Calculated properties

At the PBE0-D3(BJ)//ωB97X-D3(BJ) level, the gas-phase dissociative ionization e⁻ + SbCl2(NMe2) → SbCl(NMe2)⁺ + Cl + 2 e⁻ (remark: not checked against measurements) shows a 0 K thermochemical limit for the reaction of 10.30 eV.
At the ωB97M-V//ωB97X-D3(BJ) level, the gas-phase dissociative electron attachment e⁻ + SiMe3(vinyl) → SiMe2(vinyl) + CH3⁻ (remark: not checked against measurements) shows a 0 K thermochemical limit for the reaction of 3.89 eV.